Computed values

hydroxyl-terminated α-Al2O3(0001), 15.3 bridging OH per nm², reaction O-H* + VOCl3 → O-VOCl2* + HCl (first ligand exchange), A = 1.37 nm² per surface cell by r2SCAN+rVV10 => length of the new V-O bond in the product 1.68 Å